Simulation summary

AlNbPt2 (P4/mmm); PET-OMAD-S (machine-learned potential); ΔE_f -0.82 eV per atom
La2InGaO6 (R-3); DFT-PBEsol; ΔE_f -2.64 eV per atom
Mn4Pd3Ni (P4/mmm); DFT-HSE06; ΔE_f -0.60 eV per atom
BaAgAl (P4/nmm); DFT-PBEsol; ΔE_f -0.21 eV per atom
Hf2NiSn3 (R-3m); rMS-RPBEl; ΔE_f -0.15 eV per atom
PdLiIn2 (Fm-3m); PET-OMat-S (machine-learned potential); ΔE_f -0.46 eV per atom
Rb2NaAgTiSe4 (C222); AM05; ΔE_f -1.13 eV per atom
AgCd2AlSe4 (I-42m); N12; ΔE_f -0.52 eV per atom
VNi (P4/mmm); SOGGA11; ΔE_f -0.17 eV per atom
TiCuAl4 (Amm2); DFT-r2SCAN; ΔE_f -0.30 eV per atom
Ge2Se3 (R-3m); DFT (LDA); ΔE_f -0.21 eV per atom
cobaltite (cobalt sulfarsenide); MS1; ΔE_f -0.55 eV per atom
Ba2CuAu (P6_3/mmc); r²SCAN+SOC; ΔE_f -0.41 eV per atom
Cu2HgSnSe2STe (Cm); DFT-PBEsol; ΔE_f -0.23 eV per atom
MgZr3Ti2 (P4/mmm); WC; ΔE_f 0.02 eV per atom
Mn3Pb (Fm-3m); r²SCAN+rVV10 (remark: not the ground state); ΔE_f 0.25 eV per atom
Ca2CdO3 (P-3m1); DFT (LDA) (remark: doubtful: it includes the strain energy of another functional's geometry); ΔE_f -2.63 eV per atom
Na2ZnSnSeTe3 (Cm); DFT-PBEsol; ΔE_f -0.48 eV per atom
MgAgTe2 (Amm2); DFT (LDA); ΔE_f -0.37 eV per atom
TaTiN2 (P31m); SevenNet-0 (machine-learned potential); ΔE_f -1.21 eV per atom
ZrRuPdGa (I-4m2); rSCAN; ΔE_f -0.68 eV per atom
Ti4NiCu3 (P4mm); DFT-HSE06; ΔE_f -0.17 eV per atom
WRuN (P2/m); DFT-HSE06 (remark: doubtful: it includes the strain energy of another functional's geometry); ΔE_f 0.07 eV per atom
AsSb3STe5 (R3m); SCAN+rVV10; ΔE_f -0.08 eV per atom
In2GaAlSb2As2 (P1); DFT-HSE06; ΔE_f -0.33 eV per atom
Ta6As5P (P-62m); WC; ΔE_f -0.66 eV per atom
NaBaSF (P4/nmm); DFT-PBEsol; ΔE_f -2.39 eV per atom
Fe5As (Cmmm); rMS-RPBEl (remark: doubtful: it includes the strain energy of another functional's geometry); ΔE_f -0.03 eV per atom
Ag2Zn2AlInSe6 (P1); r²SCAN+D3(BJ)-ATM; ΔE_f -0.67 eV per atom
MgSnSe2 (P-3m1); optB88-vdW; ΔE_f -0.90 eV per atom
ZnInAlSe3Te (P1); SCAN (remark: doubtful: it includes the strain energy of another functional's geometry); ΔE_f -0.72 eV per atom
TaPt2Ag (P4/mmm); DFT-r2SCAN; ΔE_f -0.39 eV per atom